Task: estimate the r2SCAN result for an O atom (bonded to 1 In, 1 Ga and 1 Zn; 2.82 Å from the defect) at an O vacancy holding one H (charge +1; as H on metal; the missing O was bonded to 2 In, 1 Ga and 1 Zn; nearest metals Ga at 2.0 Å, In at 2.0 Å, In at 2.5 Å, Zn at 2.8 Å and Zn at 3.5 Å) in low-density a-InGaZnO$_{4}$ model with ρ = 4.75 g·cm⁻³ (remark: not checked against measurements; a learned potential made the glass; without the cell's charged background, about 0.2 eV higher per unit of positive charge; with the core hole its sign may differ).
Answer: initial-state ΔBE(O 1s) vs. the O mean in the defect-free film 0.26 eV and initial-state contribution to the O 1s binding energy shift, referenced to the same atom with no defect present 0.17 eV